Simulation summary

compound & case & theory & remark & mean initial-state Zn 1s binding-energy shift (of the 9 bonded to 4 O, relative to the mean of all) [eV] & mean initial-state Zn 1s binding-energy shift (of the 3 bonded to 5 O, relative to the mean of all) [eV] \\
\hline
amorphous In-Ga-Zn-O (In:Ga:Zn = 3:2:1) & 12 Zn atoms, no defects, quench #3 & r2SCAN & not checked against measurements; a learned potential made the glass & 0.05 & -0.14 \\